1. Al(N(CH3)2)Cl2 adsorbed on Al/Cu-terminated η2-CuAl(001) (axes b < c < a): rev-vdW-DF2 minimum adsorbate–surface Al–Cu distance 2.36 Å, shortest Al(adsorbate)–Al(surface) bond length 2.86 Å, minimum adsorbate–surface N–Al distance 2.02 Å, minimum adsorbate–surface Cl–Al distance 2.40 Å, intramolecular Al–N bond length of the adsorbed species 1.98 Å, maximum C-N bond length within the adsorbate 1.49 Å